4H-SiC, silicon-site indium, 4H polytype, charge 0, spin 1/2, on the hexagonal site of Si, about C1 symmetry, nucleus: C with 4 Si at 1.89 to 1.90 Å, 2.89 Å from the atom with the most spin by HSE06 => isotropic ¹³C hyperfine coupling constant 11.1 MHz, dipolar part of the ¹³C hyperfine interaction, (A∥ − A_iso)/2 11.5 MHz, Voronoi spin population of the atom 0.101 electrons, l = 0 projected spin population in the atom's PAW sphere 0.004 electrons, PAW-sphere p spin population of the atom 0.063 electrons